Task: estimate the rev-vdW-DF2 result for an ordered monolayer of the phosphonic acid C12H24F3O3P (R-PO(OH)2 → RPO3H* + ½ H2, R = 12,12,12-trifluorododecyl) on bare Ru(0001) (4.54 molecules per nm², 2 per cell) (remark: this kind of calculation missed its lab check; such tilts were far too large).
Answer: average chain tilt angle with respect to the surface normal 36 degrees

Task: estimate the rev-vdW-DF2 result for an ordered monolayer of the aminosilane C11H19NSi (O-H* + R-SiMe2(NMe2) → O-SiMe2R* + HNMe2, R = benzyl) on hydroxylated α-cristobalite SiO<sub>2</sub>(101) with 4.9 OH/nm² as single silanols (2.45 molecules per nm², 2 per cell) (remark: this kind of calculation missed its lab check; such tilts were far too large).
Answer: average chain tilt angle with respect to the surface normal 32.5 degrees

Task: estimate the rev-vdW-DF2 result for an ordered monolayer of the thiol C12H26S (R-SH → RS* + ½ H2, R = dodecyl) on bare Pt(111) (4.28 molecules per nm², 2 per cell) (remark: this kind of calculation missed its lab check; such tilts were far too large).
Answer: average chain tilt angle with respect to the surface normal 40 degrees

Q: What does rev-vdW-DF2 give for an ordered monolayer of the amine C6H7N (R-NH2 → RNH2*, R = phenyl) on pristine m-HfO<sub>2</sub>(-111) (4.58 molecules per nm², 2 per cell) (remark: this kind of calculation missed its lab check; such tilts were far too large; protons moved, so the layer isn't quite the equation's product)?
A: The average chain tilt angle with respect to the surface normal is 25.5 degrees.

Q: What does rev-vdW-DF2 give for an ordered monolayer of the amine C12H27N (R-NH2 → RNH2*, R = dodecyl) on adsorbate-free TiN(100) (3.2 molecules per nm², 2 per cell) (remark: this kind of calculation missed its lab check; such tilts were far too large)?
A: The average chain tilt angle with respect to the surface normal is 56.5 degrees.